DFT results

According to r2SCAN (VASP, relaxed), B for Ge in plane 1 (site 2, with 2 Ti, 2 Ge and 2 Si as neighbours) at a contact of amorphous Ti0.50(Si,Ge)0.50 on Si0.5Ge0.5, sample 4 has a segregation energy relative to the bulk of 0.02 eV, an electron barrier height shift of 0.064 eV and a ΔV (doped − undoped) of -11.1 Å3. At the BEEF-vdW (VASP) level, oxygen adsorbed on Ir(111) after dosing 41 L O2 at 255 K shows a differential E_ads(O) at final coverage of -1.14 eV and an average O adsorption energy of -1.28 eV. At the r2SCAN (VASP, on a learned potential's structure, cutoff ev: 450, mesh ang: 32) level, Cu Σ5(310) GB (form II) + C_i (site 2) shows a per-defect segregation energy of -0.18 eV and a grain-boundary energy γ_GB of 1.16 J m-2. At the r2SCAN (VASP, free layers: 3, k points: 12, layers: 7) level, O/Re(0001) (ε = +2%) shows an E_ads(O) at 1/4 ML of -3.89 eV and an E_ads(O) from 1/4 to 1/2 ML of -3.78 eV. According to HSE06 (VASP, layers: 4), O2 on O(1/4 ML)/Rh(1 ML)/Ru(0001) has an O2 dissociation activation energy E_a of 0.00 eV, a dissociative chemisorption energy ΔE_diss of O2 of -1.81 eV and a WF before O2 adsorption of 5.76 eV. At the r2SCAN (VASP, on a learned potential's structure, cutoff ev: 450, mesh ang: 32, semicore: True) level, a Σ13(134) GB in Mo containing an interstitial O impurity in cavity 1 shows a per-defect segregation energy of -2.39 eV. According to r2SCAN+rVV10 (our DFT code, mesh ang: 32), the Σ11(113) Co GB in a 2-fold simulation cell with solute N inserted into interstitial void 1 has a per-defect segregation energy of -0.66 eV and a grain-boundary energy γ_GB of 0.0600 J m-2. At the DFT (r2SCAN) level, P for Ge in plane 2 (site 1, with 4 Ge as neighbours) at a contact of amorphous Ni0.50Ge0.50 on Ge, sample 3 shows a ΔV (doped − undoped) of -1.66 Å3, a post-dopant-removal residual energy of 0.00013 eV and a magnitude of the residual volume change after removing the dopant of 0.25 Å3.